| crystal | case | functional | average bond length for the stretching mode [angstrom] | bond-parallel Cartesian force constant k_∥ between the two bonded atoms [eV/Å²] | H···O hydrogen bond distance [angstrom] |
|---|---|---|---|---|---|
| α-cristobalite SiO2(101) with 4.9 single silanols per nm² | band of the O-H stretch of hydrogen-bonded OH bonded to Si (2 modes per cell) at the reacting site before the step Hf-O-H* + InMe3 → Hf-O-InMe2* + CH4 (earlier: HfCl4 binds at O-H and loses Cl as HCl, then H2O replaces the grafted group's Cl with OH, releasing HCl (three times)), 1.6 nm² cell | r2SCAN+rVV10 | 0.983 | 39.5 | 1.77 |